compound	space group	case	theory	remark	result	observed
Ge4Si4Ti3Zr	C222	-	AM05	-	N(E) within ~0.4 eV of EF 0.358 states/eV per atom	-
antimony selenide (Sb2Se3)	Pnma	ultrathin sheet, 1 layer	PBE+D3	doubtful: it includes the strain energy of another functional's geometry	formation energy from the elements -0.16 eV per atom	-
half-Heusler niobium iron antimonide	-	-	r2SCAN	-	average volume per atom 17.3 Å³/atom	-
As4Mo5 (110) surface	I4/m	6.8 Å film	r2SCAN	doubtful: it includes the strain energy of another functional's geometry	surface energy γ 1.18 J m⁻²	-
AlN3Sc2 (010) surface	Immm	4.5 Å film	LDA	-	ionisation energy 4.11 eV	-
zinc-blende ZnS	F-43m	Cl substituting for S, 1 in 16	PET-OMAD-S (machine-learned potential)	-	substitution energy E_sub 0.78 eV	-
InAl5N6	P3m1	Ge substituting for Al (site 1 of 5), 20% Ge	HSE06+D3(BJ)	-	calculated HOMO-LUMO energy gap ΔEHL 0.000 eV	-
CoFe4NiPt2	Cm	-	PBEsol	-	N(E) within ~0.4 eV of EF 0.917 states/eV per atom; near-EF spin polarization -30.54 %; largest local magnetic moment (spin contribution) 2.777 μ_B	-
Hf2Se6Zr	P-31m	ultrathin sheet, 2 layers	PBE+D3(BJ)	-	ionisation energy 5.46 eV	-
CGeSi4	C2221	-	r2SCAN	-	electron band mass 0.29 mₑ	-
Al5Co2	P63/mmc	neutral missing Al atom (v_Al) (next to 6 Al and 6 Co), 28-atom cell, Al-rich	AM05	doubtful: it includes the strain energy of another functional's geometry	formation energy E_f 2.58 eV	-
CsGaS2-mC16 (001) surface	-	13.8 Å film	HSE06	-	ionisation energy 5.94 eV	-
copper indium telluride (CuInTe2)	P-4m2	ultrathin sheet, 3 layers	PBE+D3(BJ)	-	average nearest-neighbour interatomic distance 2.794 Å; thickness t measured between outermost atomic centres 15.56 Å; average layer-to-layer distance 5.954 Å	-
MoPt2 (001) surface	Immm	16.5 Å film	PBEsol	-	electron work function 5.52 eV	-
Al4C5Zr2	R-3m	-	SCAN	-	N(E) within ~0.4 eV of EF 0.154 states/eV per atom	-
Al2AuCoIn2 (11-20) surface	R-3m	6.3 Å film	PBE	-	average nearest-neighbour interatomic distance 2.513 Å; slab thickness d between the centres of the outermost atoms 4.859 Å; separation of the closest pair of atoms 2.347 Å	-
gamma-germanium nitride	-	-	r2SCAN	-	a-axis length 8.224 Å; density 6.542 g/cm³; average nearest-neighbour interatomic distance 1.923 Å; mean Ge–neighbor distance (4 nearest neighbors) 1.960 Å	a = 8.213 Å (γ, spinel), density 6.57 g/cm³ (γ, spinel)
ordered Ge0.75Si0.25 (11-20) surface	P3m1	7.9 Å film, hydrogen-capped	PW91	-	ionisation energy 4.76 eV	-
Ag2BiInLi4	R3m	-	RPBE	doubtful: it includes the strain energy of another functional's geometry	formation energy from the elements -0.28 eV per atom	-
LaPd5	P6/mmm	neutral Pd vacancy (8-fold site), 36-atom cell, La-rich	RPBE	doubtful: it includes the strain energy of another functional's geometry	formation energy E_f 0.12 eV	-
N3NbTa2 (010) surface	Imm2	9.0 Å film	PW91	-	electron work function 4.35 eV	-
GeNiPdSi (010) surface	Pmc21	6.1 Å film	PBE	-	electron work function 4.22 eV	-
AuPS4	I-4	-	r2SCAN+SOC	-	calculated widest gap in the density of states around EF 1.183 eV; calculated HOMO-LUMO energy gap ΔEHL 0.066 eV	-
Cs2NaScI6	Fm-3m	(110) surface, 12.6 Å film	PBEsol	-	ionisation energy 5.70 eV	-